compound  system  method  remark  defect level (+1/0) above EV of a-Si3N4 [eV]
near-interface V_O in a SiO2/Si3N4 stack  0.2 Å into the amorphous Si3N4 from interface 1  HISS  one site in one model; one charge is only metastable; the glass itself may hold the carrier; the defect moves or rebonds away from this site; the same calculation in HSE06 missed its lab check  -0.49